compound & symmetry & case & method & remark & maximum zone-center phonon frequency (no LO-TO splitting) [cm^-1] \\
\hline
NaKSeS & P3m1, no. 156 & - & PET-MAD-S 1.6 (machine-learned potential) & without LO-TO splitting & 333 \\
LaBiAl$_2$O$_6$ & R3, no. 146 & - & SG4 & without LO-TO splitting & 739 \\
CoNi$_2$Al & R$\bar{3}$m, no. 166 & keeping the CoNi$_2$Cu lattice & r²SCAN & without LO-TO splitting & 351 \\
Ga$_2$TeS & P6$_3$mc, no. 186 & under 3 GPa & rVV10 & without LO-TO splitting & 305 \\
CdPb3Sn2S6 & Pm & at 1.5 GPa & SevenNet-0 (machine-learned potential) & without LO-TO splitting & 235 \\
tetraarsenic triselenide (As$_4$Se$_3$) & R$\bar{3}$m, no. 166 & under 3 GPa & r2SCAN+D3(BJ) & without LO-TO splitting & 281 \\
CoB & P63/mmc & on the lattice of PtB & PET-OMat-S (machine-learned potential) & without LO-TO splitting & 835 \\
NaAgAl$_2$S$_4$ & I$\bar{4}$, no. 82 & -1% biaxial strain parallel to (001) & HISS & without LO-TO splitting & 456 \\
Mn2Fe2PdNi & P2/m & - & MACE-MPA-0 (machine-learned potential) & without LO-TO splitting & 250 \\
Rb$_2$Cu$_2$HfS$_4$ & C222, no. 21 & - & r²SCAN & without LO-TO splitting & 387 \\
EuLa$_2$O$_4$I & P4/mmm, no. 123 & - & GGA-PBEsol & without LO-TO splitting & 513 \\
NaAg$_4$Br$_5$ & I4/mmm, no. 139 & keeping the NaAg$_4$Cl$_5$ lattice & GGA-PBEsol & without LO-TO splitting & 232 \\